DFT results

B2AsSb (P3m1) was studied in revPBE, where its energy of formation equals 0.2 eV/atom.
ScBiAl2O6 (P-3m1) was studied in GGA-PBEsol, where its density equals 5.840 g/cm³, its mean distance to the nearest neighbour equals 1.937 Å, its lattice constant a equals 3.334 Å, its lattice constant c equals 11.93 Å and its mean distance from the Bi site to its 6 nearest neighbours equals 2.336 Å.
Within GGA-PBEsol, Sc3InGa2N6 (Cm) (+1.5% equibiaxial strain in (001), other strain components zero) is found to have a calculated smallest direct gap of 1.356 eV.
Within PBE+D3(BJ), ZrCl4 (P2/c) (-3.6% equibiaxial strain in (001), other strain components zero) is found to have a mean distance to the nearest neighbour of 2.390 Å, a shortest distance from Zr to its first shell of neighbours of 2.321 Å and a longest distance from Zr to its first shell of neighbours of 2.662 Å.